Calculated properties

When an O atom (bonded to 2 In and 1 Ga; 3.97 Å from the defect) at interstitial H (charge -1; as a hydroxyl; nearest metals Zn at 2.5 Å, In at 2.8 Å, In at 2.8 Å, Ga at 3.0 Å and Ga at 3.1 Å) in amorphous In-Ga-Zn-O (In:Ga:Zn = 4:1:1) is calculated with DFT-r2SCAN (remark: such values missed their lab check; a learned potential made the glass; it may ionize in a larger cell; metals trap two of the electrons, and in HSE06 such forms are almost never as stable as charge +1), the quadrupole coupling C_Q of ¹⁷O is 5.61 MHz and the field-gradient asymmetry η is 0.14.
When the reaction O-[C3H9Si]* + Ru(dmpd)2 → O-Ru(dmpd)* + [C3H9Si]dmpd (Ru(dmpd)2 = bis(2,4-dimethylpentadienyl)ruthenium) at a full inhibitor layer of (dimethylamino)trimethylsilane (bound by SiMe3(NMe2) + H* → SiC3H9* + C2H7N; 0.7 per nm²) on methylated amorphous SiO2 (a model of SiOCH), with 2.8 Si-CH3 and 1.4 OH per nm² (1.45 nm² cell, gas at 10 Pa) is calculated with transition-state theory on r²SCAN+rVV10 (remark: not checked against measurements; from a constrained structure, not a true saddle; one patch of a glass that a learned potential made; the final products' energy is unknown; the slab may have a lower form; with estimated vibrations), the log10 of the net rate per site in s⁻¹, ignoring competing reactions (150 °C) is -28.5, the log10 of the net rate per site in s⁻¹, ignoring competing reactions (250 °C) is -23.3 and the log10 of the net rate per site in s⁻¹, ignoring competing reactions (350 °C) is -19.7.
We ran LAK + Landauer transport on a slab of Ta-terminated rocksalt TaN(111) (11 atomic layers) sandwiched between two C11b MoSi₂(110) electrodes (written from the bottom layer up, lattice-matched with 3:7:3 surface cells, strains up to 3.3%, close-packed rows misoriented by 19° at the lower interface and 19° at the upper) (remark: the same calculation in r2SCAN missed its lab check on sharp joins of pure metals; an idealized interface; sensitive to the cell, as the crystal has few channels; a lower structure may exist) and found that its specific resistance is 15.7 fΩ m², its mean electron reflection probability is 62.7 % and its Landauer conductance per area is 0.04002 ×10¹⁵ S/m².
We ran ωB97M-V//ωB97X-D3(BJ) on the gas-phase dissociation 4-CF3C6H4NH2 → C7H5F3N (SMILES [NH]c1ccc(C(F)(F)F)cc1) + H (parent molecule: 4-(trifluoromethyl)aniline) (remark: not checked against measurements) and found that its bond dissociation energy at 0 K is 3.99 eV.
When layer of N adatoms on the (111) surface of Cu (slab area 0.9 × 10⁻¹⁴ cm² per cell) is calculated with r²SCAN+rVV10//rev-vdW-DF2, the mean formation energy per adsorbate (1.1 per nm², against N2(g)) is 1.10 eV.
When Si–Si bond rupture on H₂O attack in aqueous medium (silicon represented by the cluster Si(OH)₂F–SiH₃) (in neat water with 3 additional explicit waters, associative route) is calculated with DLPNO-CCSD(T)/CBS//B3LYP-D4 plus ωB97M-V/SMD solvation (remark: this method missed its lab check; the change with temperature is unreliable), the log10 of the Eyring rate per bond in s⁻¹ (80 °C, in pure water) is -3.0 and the log10 of the Eyring rate per bond in s⁻¹ (160 °C, in pure water) is -1.6.
When the gas-phase dissociative ionization e⁻ + AlMe2(dmp) → AlMe2⁺ + dmp + 2 e⁻ (dmp: 3-dimethylaminopropyl) is calculated with ωB97M-V//ωB97X-D3(BJ) (remark: not checked against measurements), the thermochemical threshold energy at 0 K is 10.48 eV.
We ran PBE0-D3(BJ)/SMD//B3LYP-D4 on the aqueous cleavage of the Ge-H bond of GeH(GeH3)2-H (a cluster model of germanium) by two HF (3 more waters included explicitly, 1 mol dm⁻³ etchant with its components already associated, proceeds directly with no adduct) (remark: this method missed its lab check; the change with temperature is unreliable; ωB97M-V's barriers for Ge and SiGe are far above those from measured etch rates) and found that its log10 of the Eyring rate per bond in s⁻¹ (80 °C, 1 mol/L of preassociated etchant) is -9.0.
We ran optB88-vdW//rev-vdW-DF2 on an atomic H adlayer on the Ni/Si-terminated NiSi(010) surface (b < a < c) (slab area 1.16 × 10⁻¹⁴ cm² per cell) (remark: not checked against measurements; the surface itself rearranges; at best metastable in rev-vdW-DF2; may be far too high, as forms that rebuild the surface were set aside) and found that its mean formation energy per adsorbate (20.8 per nm², against H2(g)) is -0.04 eV.
We ran HSE06 + Boltzmann transport with a constant relaxation time on Ba₇Al₁₃ (P3̄m1, trigonal) (DFT-r2SCAN optimised crystal structure) (remark: the same calculation in r2SCAN missed its lab check on Hall coefficients for a constant mean free path; a component's sign depends on the scattering that is assumed; so anisotropic that a polycrystal's value can lie far from the mean) and found that its ordinary weak-field Hall coefficient at 295 K (negative if electron-like) (field along a) is 6.63 ×10⁻¹⁰ m³/C, its ordinary weak-field Hall coefficient at 295 K (negative if electron-like) (field along c) is -2.31 ×10⁻¹⁰ m³/C and its ordinary weak-field Hall coefficient at 295 K (negative if electron-like) (averaged over directions) is 3.65 ×10⁻¹⁰ m³/C.
We ran harmonic transition-state theory on r²SCAN+rVV10//rev-vdW-DF2 on SiCl₂(ads) → SiCl(ads) + Cl(ads) on Ti₅Si₃(0001) with mixed Si/Ti termination (remark: the same calculation in rev-vdW-DF2 missed its lab check on barriers; run without spin, with rev-vdW-DF2's change with spin added; the program warned about an electronic state; the barrier may be too low, as DFT didn't follow the whole path; the saddle is mainly another motion than the bond's breaking) and found that its log10 of the forward rate constant in s⁻¹ (200 °C) is 6.3, its log10 of the forward rate constant in s⁻¹ (300 °C) is 7.5, its log10 of the forward rate constant in s⁻¹ (400 °C) is 8.3, its log10 of the backward rate constant in s⁻¹ (300 °C, per site at unit coverages) is -0.5 and its log10 of the reaction probability per collision from the gas (300 °C) is 0.0.
When an As substitutional on In (As_In) in indium gallium zinc oxide (R3m, rhombohedral) (ordered host, defect in charge state +2) is calculated with DFT-r2SCAN, the distance from As to O (the 3 nearest O) is 1.89 Å, the stretching force constant between As and O (the 3 nearest O) is 4.3 eV/Å², the distance from As to O (the 4th to 6th nearest O) is 1.90 Å and the stretching force constant between As and O (the 4th to 6th nearest O) is 3.5 eV/Å².
We ran harmonic transition-state theory on rev-vdW-DF2 on the reaction CH3CH2CH2C* → CH3CH2CHC* + H* on Sc/Si-terminated ScSi(010) (axes c < a < b) (remark: this method missed its lab check on barriers; the program warned about an electronic state) and found that its log10 of the forward rate constant in s⁻¹ (200 °C) is 6.8, its log10 of the forward rate constant in s⁻¹ (300 °C) is 8.0, its log10 of the forward rate constant in s⁻¹ (400 °C) is 8.8 and its log10 of the backward rate constant in s⁻¹ (300 °C, per site at unit coverages) is 5.9.
We ran ωB97M-V//ωB97X-D3(BJ) on the Fe⁻ + I channel of DEA to gaseous FeI (remark: not checked against measurements; includes a large, rough spin-orbit shift; a ground state's spin is unsure) and found that its thermochemical threshold energy at 0 K is 1.83 eV.
When the C-P pair (C_Si–P_Si) in beta-silicon nitride (P6₃/m, hexagonal) (charge -3, C1 symmetry, atom: the defect's P, with 3 N and 1 C as neighbours) is calculated with DFT-r2SCAN (remark: the defect has a further local mode, which wasn't calculated; further local modes may be missing), the single-atom (Einstein) wavenumber (stiffest axis, with all other atoms held) is 778 cm-1, the single-atom (Einstein) wavenumber (middle axis, with all other atoms held) is 600 cm-1 and the single-atom (Einstein) wavenumber (softest axis, with all other atoms held) is 503 cm-1.
We ran DFT-r2SCAN on interstitial oxygen in amorphous In₂O₃ (at a site where it rests at charge 0 as a peroxide ion, with O bonded to In at 2.22 Å, In at 2.28 Å, In at 2.34 Å, and O bonded to In at 2.15 Å, In at 2.51 Å, Fermi level at the conduction band minimum, against ½O2) (remark: a learned potential made the glass; not checked against measurements, and a related check on crystals missed; a single hole may be bound too weakly; one site in one model) and found that its formation energy (charge -1) is 0.16 eV.
When CH₃N* ⟶ CH₃* + N* at the Si-terminated (011) facet of RhSi (MnP structure type, lattice constants b < a < c) is calculated with harmonic transition-state theory on r²SCAN+rVV10//rev-vdW-DF2 (remark: the same calculation in rev-vdW-DF2 missed its lab check on barriers), the log10 of the forward rate constant in s⁻¹ (200 °C) is -10.1, the log10 of the forward rate constant in s⁻¹ (300 °C) is -6.1, the log10 of the forward rate constant in s⁻¹ (400 °C) is -3.2 and the log10 of the backward rate constant in s⁻¹ (300 °C, per site at unit coverages) is -7.8.
We ran r²SCAN+rVV10 on an unsupported w-AlN(101̄0) film (P6_3mc, 6 cation layers) (2×1 in-plane cell, uptake of 2 HCl per face per 31 Å²) (remark: not checked against measurements) and found that its change from the bulk in the spacing between cation layers 1 and 2 (counted from the surface, mean of both faces) is 0.3 %, its change from the bulk in the spacing between cation layers 2 and 3 (counted from the surface, mean of both faces) is 0.0 % and its change from the bulk in the spacing between cation layers 3 and 4 (counted from the surface, mean of both faces) is 0.0 %.
We ran CCSD(T)//ωB97X-D3(BJ) on gaseous AsH(iPr) (name: hydrido(isopropyl)arsenic) (remark: not checked against measurements) and found that its vertical ionization energy is 8.36 eV, its adiabatic ionization energy (the cation is rearranged) is 7.84 eV, its vertical electron affinity is 0.99 eV, its adiabatic electron affinity is 1.09 eV and its anion vertical detachment energy is 1.07 eV.
We ran r²SCAN+rVV10 on a reconstruction of the fluorinated rutile TiO₂ (110) facet with terminally bound and bridging F atoms, after HF adsorption (7.0 molecules nm⁻²) (periodic surface cell, 1.15 nm² in area) (remark: a rebuilt layer, which a real surface needn't reach; from a provisional projection; sensitive to the slab's thickness) and found that its mean H-O ICOHP (added H bonded to 1 O) is -9.33 eV and its mean H-O bond order ICOBI (added H bonded to 1 O) is 0.74.
When a Zn atom (bonded to 4 O; 3.58 Å from the defect) at interstitial H (charge -1; as H on metal; nearest metals Zn at 1.7 Å, In at 1.8 Å, In at 2.7 Å, Zn at 3.3 Å and In at 3.4 Å) in amorphous In-Ga-Zn-O (In:Ga:Zn = 1:3:6) is calculated with DFT-r2SCAN (remark: such values missed their lab check; a learned potential made the glass; usually not the lowest form at this charge), the quadrupole coupling C_Q of ⁶⁷Zn is -26.0 MHz and the field-gradient asymmetry η is 0.32.
When the reaction RhF₆* + AlCl₂* → RhF₅* + AlCl₂F* on the Al/Rh-terminated RhAl(110) surface is calculated with harmonic transition-state theory on optB88-vdW//rev-vdW-DF2 (remark: the same calculation in rev-vdW-DF2 missed its lab check on barriers; only an estimate, as no saddle converged), the log10 of the backward rate constant in s⁻¹ (300 °C, per site at unit coverages) is -23.1.
We ran DFT-HSE06 on Mn_Mo defect in a free-standing 2H-MoSe₂ monolayer (remark: may be a broken-symmetry spin state; such sites, shapes and spins missed their lab check) and found that its net spin moment (charge +1) is 0.0 μB, its net spin moment (charge 0) is 1 μB and its net spin moment (charge -1) is 2 μB.
We ran a collision-limit estimate on PBE0-D3(BJ) on the gas-phase reaction LaCl2(NHMe) → LaCl2 + NHMe (remark: not checked against measurements) and found that its log10 of an upper bound on the high-pressure rate constant in s⁻¹ (200 °C) is -23.1, its log10 of an upper bound on the high-pressure rate constant in s⁻¹ (300 °C) is -15.9 and its log10 of an upper bound on the high-pressure rate constant in s⁻¹ (400 °C) is -10.8.